{"compound": "gaseous In(dmp)", "system": "name: (3-dimethylaminopropyl)indium", "method": "binary-encounter-Bethe (BEB) theory on Hartree-Fock orbitals with an ωB97M-V threshold", "remark": "not checked against measurements", "peak electron-impact total ionization cross section (TICS) [Å²]": 20.0, "energy of the electron-impact ionisation cross-section maximum [eV]": 72}
{"compound": "gaseous Mn(OAc)2", "system": "name: bis(acetato)manganese", "method": "binary-encounter-Bethe (BEB) theory on Hartree-Fock orbitals with an ωB97M-V threshold", "remark": "not checked against measurements; Hartree-Fock's electronic state may differ from DFT's", "peak electron-impact total ionization cross section (TICS) [Å²]": 16.2, "energy of the electron-impact ionisation cross-section maximum [eV]": 95}
{"compound": "gaseous AlMe(vinyl)", "system": "name: methyl(vinyl)aluminium", "method": "binary-encounter-Bethe (BEB) theory on Hartree-Fock orbitals with an ωB97M-V threshold", "remark": "not checked against measurements", "peak electron-impact total ionization cross section (TICS) [Å²]": 11.6, "energy of the electron-impact ionisation cross-section maximum [eV]": 64}
{"compound": "gaseous Li(MeCp)", "system": "name: (methylcyclopentadienyl)lithium", "method": "binary-encounter-Bethe (BEB) theory on Hartree-Fock orbitals with an ωB97M-V threshold", "remark": "not checked against measurements", "peak electron-impact total ionization cross section (TICS) [Å²]": 16.0, "energy of the electron-impact ionisation cross-section maximum [eV]": 68}
{"compound": "gaseous AlF", "system": "name: aluminium monofluoride", "method": "binary-encounter-Bethe (BEB) theory on Hartree-Fock orbitals with an ωB97M-V threshold", "remark": "not checked against measurements", "peak electron-impact total ionization cross section (TICS) [Å²]": 3.94, "energy of the electron-impact ionisation cross-section maximum [eV]": 67}
{"compound": "gaseous ScCl2(SH)", "system": "name: dichloro(sulfanyl)scandium", "method": "binary-encounter-Bethe (BEB) theory on Hartree-Fock orbitals with an ωB97M-V threshold", "remark": "not checked against measurements; Hartree-Fock's electronic state may differ from DFT's", "peak electron-impact total ionization cross section (TICS) [Å²]": 13.1, "energy of the electron-impact ionisation cross-section maximum [eV]": 68}
{"compound": "gaseous ZrF4(CO)", "system": "name: carbonyltetrafluorozirconium", "method": "binary-encounter-Bethe (BEB) theory on Hartree-Fock orbitals with an ωB97M-V threshold", "remark": "not checked against measurements; its ionization threshold is unsure; Hartree-Fock's electronic state may differ from DFT's", "peak electron-impact total ionization cross section (TICS) [Å²]": 9.23, "energy of the electron-impact ionisation cross-section maximum [eV]": 119}
{"compound": "gaseous B(OEt)", "system": "name: ethoxoboron", "method": "binary-encounter-Bethe (BEB) theory on Hartree-Fock orbitals with an ωB97M-V threshold", "remark": "not checked against measurements", "peak electron-impact total ionization cross section (TICS) [Å²]": 8.27, "energy of the electron-impact ionisation cross-section maximum [eV]": 78}
{"compound": "gaseous LaBr3", "system": "name: lanthanum tribromide", "method": "binary-encounter-Bethe (BEB) theory on Hartree-Fock orbitals with an ωB97M-V threshold", "remark": "not checked against measurements; Hartree-Fock's electronic state may differ from DFT's", "peak electron-impact total ionization cross section (TICS) [Å²]": 17.2, "energy of the electron-impact ionisation cross-section maximum [eV]": 61}
{"compound": "gaseous CNMe", "system": "name: methyl isocyanide", "method": "binary-encounter-Bethe (BEB) theory on Hartree-Fock orbitals with an ωB97M-V threshold", "peak electron-impact total ionization cross section (TICS) [Å²]": 5.96}
{"compound": "gaseous SnFI3", "system": "name: fluorotriiodotin", "method": "binary-encounter-Bethe (BEB) theory on Hartree-Fock orbitals with an ωB97M-V threshold", "remark": "not checked against measurements", "peak electron-impact total ionization cross section (TICS) [Å²]": 18.3, "energy of the electron-impact ionisation cross-section maximum [eV]": 60}
{"compound": "gaseous RhO(OH)2", "system": "name: dihydroxooxorhodium", "method": "binary-encounter-Bethe (BEB) theory on Hartree-Fock orbitals with an ωB97M-V threshold", "remark": "not checked against measurements; Hartree-Fock's electronic state may differ from DFT's", "peak electron-impact total ionization cross section (TICS) [Å²]": 9.00, "energy of the electron-impact ionisation cross-section maximum [eV]": 98}
{"compound": "gaseous MeCp", "system": "name: methylcyclopentadienyl radical", "method": "binary-encounter-Bethe (BEB) theory on Hartree-Fock orbitals with an ωB97M-V threshold", "remark": "its ionization threshold is unsure", "peak electron-impact total ionization cross section (TICS) [Å²]": 13.4}
{"compound": "gaseous InMe(tBu)", "system": "name: (tert-butyl)(methyl)indium", "method": "binary-encounter-Bethe (BEB) theory on Hartree-Fock orbitals with an ωB97M-V threshold", "remark": "not checked against measurements", "peak electron-impact total ionization cross section (TICS) [Å²]": 18.4, "energy of the electron-impact ionisation cross-section maximum [eV]": 72}
{"compound": "gaseous AlBr3(NCMe)", "system": "name: (acetonitrile)tribromoaluminium", "method": "binary-encounter-Bethe (BEB) theory on Hartree-Fock orbitals with an ωB97M-V threshold", "remark": "not checked against measurements", "peak electron-impact total ionization cross section (TICS) [Å²]": 20.5, "energy of the electron-impact ionisation cross-section maximum [eV]": 64}
{"compound": "gaseous C6F12O", "system": "name: perfluoro(2-methyl-3-pentanone)", "method": "binary-encounter-Bethe (BEB) theory on Hartree-Fock orbitals with an ωB97M-V threshold", "peak electron-impact total ionization cross section (TICS) [Å²]": 19.2}
{"compound": "gaseous AuMe2", "system": "name: dimethylgold", "method": "binary-encounter-Bethe (BEB) theory on Hartree-Fock orbitals with an ωB97M-V threshold", "remark": "not checked against measurements; Hartree-Fock's electronic state may differ from DFT's", "peak electron-impact total ionization cross section (TICS) [Å²]": 12.1, "energy of the electron-impact ionisation cross-section maximum [eV]": 74}
{"compound": "gaseous SiF3(SMe)", "system": "name: trifluoro(methanethiolato)silane", "method": "binary-encounter-Bethe (BEB) theory on Hartree-Fock orbitals with an ωB97M-V threshold", "remark": "not checked against measurements", "peak electron-impact total ionization cross section (TICS) [Å²]": 10.5, "energy of the electron-impact ionisation cross-section maximum [eV]": 90}
{"compound": "gaseous SiHI2", "system": "name: diiodosilyl radical", "method": "binary-encounter-Bethe (BEB) theory on Hartree-Fock orbitals with an ωB97M-V threshold", "remark": "not checked against measurements", "peak electron-impact total ionization cross section (TICS) [Å²]": 14.1, "energy of the electron-impact ionisation cross-section maximum [eV]": 54}
{"compound": "gaseous In(OiPr)2", "system": "name: diisopropoxoindium", "method": "binary-encounter-Bethe (BEB) theory on Hartree-Fock orbitals with an ωB97M-V threshold", "remark": "not checked against measurements", "peak electron-impact total ionization cross section (TICS) [Å²]": 22.4, "energy of the electron-impact ionisation cross-section maximum [eV]": 82}
{"compound": "gaseous ScCl2", "system": "name: scandium dichloride", "method": "binary-encounter-Bethe (BEB) theory on Hartree-Fock orbitals with an ωB97M-V threshold", "remark": "not checked against measurements; Hartree-Fock's electronic state may differ from DFT's", "peak electron-impact total ionization cross section (TICS) [Å²]": 10.3, "energy of the electron-impact ionisation cross-section maximum [eV]": 67}
{"compound": "gaseous FeBr2(CO)4", "system": "name: dibromotetracarbonyliron", "method": "binary-encounter-Bethe (BEB) theory on Hartree-Fock orbitals with an ωB97M-V threshold", "remark": "not checked against measurements; Hartree-Fock's electronic state may differ from DFT's", "peak electron-impact total ionization cross section (TICS) [Å²]": 21.4, "energy of the electron-impact ionisation cross-section maximum [eV]": 78}
{"compound": "gaseous HONO", "system": "name: nitrous acid", "method": "binary-encounter-Bethe (BEB) theory on Hartree-Fock orbitals with an ωB97M-V threshold", "peak electron-impact total ionization cross section (TICS) [Å²]": 4.39}
{"compound": "gaseous AsH2(NEt2)", "system": "name: (diethylamino)arsine", "method": "binary-encounter-Bethe (BEB) theory on Hartree-Fock orbitals with an ωB97M-V threshold", "remark": "not checked against measurements", "peak electron-impact total ionization cross section (TICS) [Å²]": 17.5, "energy of the electron-impact ionisation cross-section maximum [eV]": 72}
{"compound": "gaseous Hf(MeCp)2Me", "system": "name: methylbis(methylcyclopentadienyl)hafnium", "method": "binary-encounter-Bethe (BEB) theory on Hartree-Fock orbitals with an ωB97M-V threshold", "remark": "not checked against measurements; Hartree-Fock's electronic state may differ from DFT's", "peak electron-impact total ionization cross section (TICS) [Å²]": 35.0, "energy of the electron-impact ionisation cross-section maximum [eV]": 71}
{"compound": "gaseous S(OMe)2", "system": "name: dimethoxosulfur", "method": "binary-encounter-Bethe (BEB) theory on Hartree-Fock orbitals with an ωB97M-V threshold", "remark": "not checked against measurements", "peak electron-impact total ionization cross section (TICS) [Å²]": 11.6, "energy of the electron-impact ionisation cross-section maximum [eV]": 82}
{"compound": "gaseous ICN", "system": "name: cyanogen iodide", "method": "binary-encounter-Bethe (BEB) theory on Hartree-Fock orbitals with an ωB97M-V threshold", "remark": "not checked against measurements", "peak electron-impact total ionization cross section (TICS) [Å²]": 7.55, "energy of the electron-impact ionisation cross-section maximum [eV]": 68}
{"compound": "gaseous Ru(CO)4(N2)", "system": "name: tetracarbonyl(dinitrogen)ruthenium", "method": "binary-encounter-Bethe (BEB) theory on Hartree-Fock orbitals with an ωB97M-V threshold", "remark": "not checked against measurements; Hartree-Fock's electronic state may differ from DFT's", "peak electron-impact total ionization cross section (TICS) [Å²]": 17.6, "energy of the electron-impact ionisation cross-section maximum [eV]": 94}
{"compound": "gaseous AlH(NH2)2", "system": "name: diamidohydridoaluminium", "method": "binary-encounter-Bethe (BEB) theory on Hartree-Fock orbitals with an ωB97M-V threshold", "remark": "not checked against measurements", "peak electron-impact total ionization cross section (TICS) [Å²]": 8.45, "energy of the electron-impact ionisation cross-section maximum [eV]": 71}
{"compound": "gaseous [Cu(iPr-amd)]2", "system": "name: (N,N'-diisopropylacetamidinato)copper dimer", "method": "binary-encounter-Bethe (BEB) theory on Hartree-Fock orbitals with an ωB97M-V threshold", "remark": "not checked against measurements; its ionization threshold is unsure; Hartree-Fock's electronic state may differ from DFT's", "peak electron-impact total ionization cross section (TICS) [Å²]": 52.7, "energy of the electron-impact ionisation cross-section maximum [eV]": 85}
{"compound": "gaseous Hf(NH2)2(NMe2)", "system": "name: diamido(dimethylamido)hafnium", "method": "binary-encounter-Bethe (BEB) theory on Hartree-Fock orbitals with an ωB97M-V threshold", "remark": "not checked against measurements; Hartree-Fock's electronic state may differ from DFT's", "peak electron-impact total ionization cross section (TICS) [Å²]": 18.0, "energy of the electron-impact ionisation cross-section maximum [eV]": 72}
{"compound": "gaseous Ga(CH2SiMe3)Cl2", "system": "name: dichloro(trimethylsilylmethyl)gallium", "method": "binary-encounter-Bethe (BEB) theory on Hartree-Fock orbitals with an ωB97M-V threshold", "remark": "not checked against measurements", "peak electron-impact total ionization cross section (TICS) [Å²]": 22.6, "energy of the electron-impact ionisation cross-section maximum [eV]": 73}